DFT results

Within rev-vdW-DF2, TaWSe$_{2}$Te$_{2}$ (space group P$\bar{6}$m2) (at 6 GPa) is found to have a DOS within ~0.2 eV of E$_{F}$ of 0.505 states/eV per atom.